formula, system, method, remark, result
gaseous Al(C7H18N2)H3 (C7H18N2 has SMILES CN(C)CCCN(C)C), "from the crystal with space group Pbca, 8 formula units per primitive cell", rev-vdW-DF2, -, dipole moment μ 5.02 D
neutral Ge atom interacting with a neutral Sr atom in vacuum, "most stable electronic state found, plus sign indicates excess positive charge on the Sr side", scalar-relativistic r²SCAN, -, dipole moment at a separation of 0.7 Å 3.02 D; dipole moment at a separation of 0.8 Å 4.87 D; dipole moment at a separation of 0.9 Å 5.28 D; dipole moment at a separation of 1 Å 5.58 D; dipole moment at a separation of 1.1 Å 5.83 D; dipole moment at a separation of 1.2 Å 6.07 D
neutral Xe atom interacting with a neutral Au atom in vacuum, "most stable electronic state found, plus sign indicates excess positive charge on the Au side", scalar-relativistic r²SCAN, -, dipole moment at a separation of 0.9 Å 0.01 D; dipole moment at a separation of 1 Å -1.25 D; dipole moment at a separation of 1.1 Å -2.08 D; dipole moment at a separation of 1.2 Å -2.29 D; dipole moment at a separation of 1.3 Å -2.22 D; dipole moment at a separation of 1.4 Å -2.12 D
gaseous Ru(CH3O)(OH)F4, -, ωB97X-D3(BJ), spin-contaminated, dipole moment μ 3.45 D
gaseous MoCp2H2, name: bis(cyclopentadienyl)dihydridomolybdenum, ωB97M-V without VV10//ωB97X-D3(BJ), -, μ 1.40 D
gaseous Mo(OH)5, -, PBE0-D3(BJ), -, electric dipole moment 1.46 D; energy of the highest-lying occupied molecular orbital -6.71 eV; calculated H-L gap 4.44 eV; zero-point vibrational energy 183.0 kJ mol⁻¹; standard molar entropy at 298 K 392 J/(mol K); harmonic IR peak position of the most intense band 676 cm⁻¹
gaseous AlCl2(OH), -, PBE0-D3(BJ), -, electric dipole moment 1.59 D; energy of the highest-lying occupied molecular orbital -9.34 eV; calculated H-L gap 8.05 eV; zero-point vibrational energy 44.8 kJ mol⁻¹; standard molar entropy at 298 K 323 J/(mol K); harmonic IR peak position of the most intense band 666 cm⁻¹
an isolated pair of neutral Sb and Ba atoms, "lowest electronic state found, positive if the Ba end is positive", scalar-relativistic r²SCAN, -, dipole moment at a separation of 1.4 Å 4.78 D; dipole moment at a separation of 1.5 Å 4.69 D; dipole moment at a separation of 1.6 Å 1.56 D; dipole moment at a separation of 1.8 Å 1.88 D; dipole moment at a separation of 2 Å 2.91 D; dipole moment at a separation of 2.2 Å 5.50 D
neutral P atom interacting with a neutral Hf atom in vacuum, "most stable electronic state found, plus sign indicates excess positive charge on the Hf side", scalar-relativistic r²SCAN, -, dipole moment at a separation of 0.25 Å 3.21 D; dipole moment at a separation of 0.3 Å 2.08 D; dipole moment at a separation of 0.35 Å 0.82 D; dipole moment at a separation of 0.4 Å 2.31 D; dipole moment at a separation of 0.45 Å 0.30 D; dipole moment at a separation of 0.5 Å 2.69 D
gaseous [InBr]2, -, PBE0-D3(BJ), -, electric dipole moment 0.01 D; energy of the highest-lying occupied molecular orbital -6.51 eV; calculated H-L gap 4.72 eV; zero-point vibrational energy 3.6 kJ mol⁻¹; standard molar entropy at 298 K 388 J/(mol K); harmonic IR peak position of the most intense band 147 cm⁻¹
gaseous ZnMe2(py), py: pyridine, PBE0-D3(BJ), -, electric dipole moment 5.19 D; energy of the highest-lying occupied molecular orbital -6.37 eV; calculated H-L gap 4.82 eV; zero-point vibrational energy 423.1 kJ mol⁻¹; standard molar entropy at 298 K 437 J/(mol K); harmonic IR peak position of the most intense band 695 cm⁻¹
neutral Li atom interacting with a neutral Rh atom in vacuum, "most stable electronic state found, plus sign indicates excess positive charge on the Rh side", scalar-relativistic r²SCAN, -, dipole moment at a separation of 1.4 Å -0.47 D; dipole moment at a separation of 1.5 Å -2.50 D; dipole moment at a separation of 1.6 Å -2.58 D; dipole moment at a separation of 1.8 Å -3.25 D; dipole moment at a separation of 2 Å -3.76 D
gaseous SiH2(SH), name: dihydrido(sulfanyl)silicon, ωB97M-V without VV10//ωB97X-D3(BJ), -, μ 0.84 D
gaseous SOCl2, name: thionyl chloride, ωB97M-V without VV10//ωB97X-D3(BJ), -, μ 1.52 D
gaseous Ti(C5H5)Cl3, "from the crystal with space group P21/m, 2 formula units per primitive cell", rev-vdW-DF2, -, dipole moment μ 4.06 D; average Ti–Cl bond length 2.226 Å; average Ti–C bond length 2.370 Å
gaseous Co(SiCl3)(CO)3, name: tricarbonyl(trichlorosilyl)cobalt, ωB97M-V without VV10//ωB97X-D3(BJ), -, μ 1.30 D